Calculated properties

chromium phosphorus tetrasulfide (C2/m) / r²SCAN+rVV10 / bulk modulus divided by modulus of rigidity 1.53 / longitudinal wave speed cL 4.58 km/s / transverse sound velocity 2.70 km/s / average sound speed v_avg 3.00 km/s / T_Debye 327 K / minimum lattice thermal conductivity 0.75 W/m·K
MoSb₂O₆ (P1̄) / DFT-r2SCAN / bulk modulus divided by modulus of rigidity 1.44 / longitudinal wave speed cL 4.05 km/s / transverse sound velocity 2.43 km/s / average sound speed v_avg 2.69 km/s / T_Debye 329 K / minimum lattice thermal conductivity 0.84 W/m·K
K₆Si₂OS₆ (P2₁/c) / r²SCAN+rVV10 / bulk modulus divided by modulus of rigidity 1.72 / longitudinal wave speed cL 4.62 km/s / transverse sound velocity 2.64 km/s / average sound speed v_avg 2.94 km/s / T_Debye 296 K / minimum lattice thermal conductivity 0.63 W/m·K
Rh₅B₄ (P6₃/mmc) / DFT-r2SCAN (remark: metallic, and in good metals electrons carry most of the heat) / bulk modulus divided by modulus of rigidity 2.93 / longitudinal wave speed cL 6.40 km/s / transverse sound velocity 3.10 km/s / average sound speed v_avg 3.48 km/s / T_Debye 470 K / minimum lattice thermal conductivity 1.4 W/m·K
Sc₂Pd₃Cu₂ (C2/m) / DFT-r2SCAN (remark: metallic, and in good metals electrons carry most of the heat) / bulk modulus divided by modulus of rigidity 2.91 / longitudinal wave speed cL 4.81 km/s / transverse sound velocity 2.33 km/s / average sound speed v_avg 2.62 km/s / T_Debye 314 K / minimum lattice thermal conductivity 0.85 W/m·K
YSc₂P₃ (P3̄m1) / DFT-r2SCAN (remark: metallic, and in good metals electrons carry most of the heat) / bulk modulus divided by modulus of rigidity 1.46 / longitudinal wave speed cL 7.06 km/s / transverse sound velocity 4.22 km/s / average sound speed v_avg 4.67 km/s / T_Debye 511 K / minimum lattice thermal conductivity 1.2 W/m·K
Y8Sn3Te4Se (R-3m) / r²SCAN+rVV10 (remark: metallic, and in good metals electrons carry most of the heat) / bulk modulus divided by modulus of rigidity 1.61 / longitudinal wave speed cL 4.39 km/s / transverse sound velocity 2.56 km/s / average sound speed v_avg 2.84 km/s / T_Debye 275 K / minimum lattice thermal conductivity 0.56 W/m·K
V₇Al₄₅ (C2/m) / DFT-r2SCAN (remark: metallic, and in good metals electrons carry most of the heat) / bulk modulus divided by modulus of rigidity 1.47 / longitudinal wave speed cL 7.97 km/s / transverse sound velocity 4.76 km/s / average sound speed v_avg 5.27 km/s / T_Debye 625 K / minimum lattice thermal conductivity 1.5 W/m·K
LaCo2AlC (Cmcm) / DFT-r2SCAN (remark: metallic, and in good metals electrons carry most of the heat) / bulk modulus divided by modulus of rigidity 1.52 / longitudinal wave speed cL 5.19 km/s / transverse sound velocity 3.07 km/s / average sound speed v_avg 3.40 km/s / T_Debye 409 K / minimum lattice thermal conductivity 1.0 W/m·K
rubidium hexachlorostannate(IV) (Fm3̄m) / r²SCAN+rVV10 / bulk modulus divided by modulus of rigidity 1.83 / longitudinal wave speed cL 3.08 km/s / transverse sound velocity 1.73 km/s / average sound speed v_avg 1.93 km/s / T_Debye 189 K / minimum lattice thermal conductivity 0.40 W/m·K
trichromium dicarbide (Cmcm) / DFT-r2SCAN (remark: metallic, and in good metals electrons carry most of the heat) / bulk modulus divided by modulus of rigidity 1.58 / longitudinal wave speed cL 8.17 km/s / transverse sound velocity 4.79 km/s / average sound speed v_avg 5.31 km/s / T_Debye 756 K / minimum lattice thermal conductivity 2.3 W/m·K
La₂Y₉Sc (P4/mmm) / DFT-r2SCAN (remark: metallic, and in good metals electrons carry most of the heat) / bulk modulus divided by modulus of rigidity 1.53 / longitudinal wave speed cL 3.89 km/s / transverse sound velocity 2.30 km/s / average sound speed v_avg 2.55 km/s / T_Debye 235 K / minimum lattice thermal conductivity 0.45 W/m·K